Simulation summary

1. WCd12 (Im-3): DFT (r2SCAN) N(E) within ~0.4 eV of E<sub>F</sub> 0.368 states/eV per atom
2. Hf<sub>4</sub>TeS (Amm2): hybrid DFT (HSE06) N(E) within ~0.4 eV of E<sub>F</sub> 0.338 states/eV per atom
3. In<sub>5</sub>AlP<sub>5</sub>Sb (P3m1), uniaxially strained by -1% along [1-100]: GFN1-xTB (tight binding) E(ε) − E(0) -1.624 meV atom⁻¹, uniaxial stress (tension positive) -0.310 GPa
4. rock-salt InAs (Fm-3m), at 1 GPa: DFT (LDA) N(E) within ~0.2 eV of E<sub>F</sub> 0.532 states/eV per atom, mean Fermi velocity ⟨v<sub>F</sub>⟩ 8.961 10⁵ m/s